{"compound": "Al2Ga6P4Sb3As", "space_group": "Cm", "method": "r2SCAN", "heat of formation [eV per atom]": -0.38}
{"compound": "Al2Zn2Ca", "space_group": "P4/nmm", "method": "PET-OMat-S (machine-learned potential)", "heat of formation [eV per atom]": -0.26}
{"compound": "HgMg2S3", "space_group": "Fdd2", "method": "PBEsol+D3", "remark": "doubtful: it includes the strain energy of another functional's geometry", "heat of formation [eV per atom]": -1.07}
{"compound": "TiWCu", "space_group": "P4/nmm", "method": "r2SCAN+D3(BJ)", "heat of formation [eV per atom]": -0.14}
{"compound": "Ir3Co5Ti4", "space_group": "Pm", "method": "LDA", "remark": "doubtful: it includes the strain energy of another functional's geometry", "heat of formation [eV per atom]": -0.52}
{"compound": "AuCsClF2", "space_group": "C2/m", "method": "PBEsol+D3(BJ)", "remark": "doubtful: it includes the strain energy of another functional's geometry", "heat of formation [eV per atom]": -1.47}
{"compound": "IrNbSr", "space_group": "P4/nmm", "method": "r2SCAN", "heat of formation [eV per atom]": -0.40}
{"compound": "AlGaBAs3", "space_group": "Pm", "method": "HSE06", "heat of formation [eV per atom]": -0.26}
{"compound": "Al7Ni4Pt3", "space_group": "P4/mmm", "method": "HSE06", "heat of formation [eV per atom]": -0.88}
{"compound": "Ir6Mo5Ta", "space_group": "Pmm2", "method": "MS1", "remark": "doubtful: it includes the strain energy of another functional's geometry", "heat of formation [eV per atom]": -0.38}
{"compound": "NiSbO2", "space_group": "C2221", "method": "r2SCAN", "remark": "doubtful: it includes the strain energy of another functional's geometry", "heat of formation [eV per atom]": -1.01}
{"compound": "WTaSe4", "space_group": "Pmma", "system": "2D form, 1 layer", "method": "HSE06", "remark": "doubtful: it includes the strain energy of another functional's geometry", "heat of formation [eV per atom]": -0.76}